formula	system	theory	remark	(+1/-1) charge transition level above the a-InGaZnO4 VBM [eV]
interstitial H near the interface of amorphous SiO2 on amorphous InGaZnO4 (model 2)	0.6 Å into the amorphous InGaZnO4 from interface 1, bonded to 1 O at charge +1, bonded to 1 In + 1 Zn at charge -1	TASK	one site in one model; the glass itself may hold the carrier; includes a wider rearrangement of the stack; the same calculation in HSE06 missed its lab check	2.33